Computed values

Formula & System & Functional & Remark & ε(+2/+1) − E$_{VBM}$, a-Si$_3$N$_4$ [eV] \\
\hline
N vacancy near the interface of SiO2 on Si3N4 (model 2) & a-Si$_3$N$_4$ side of interface 1, d = 0.0 Å & HSE & one site in one model; a metastable level; the glass itself may hold the carrier; the defect moves or rebonds away from this site; its rebonding leaves an atom further out short of a bond; this method missed its lab check & 0.24 \\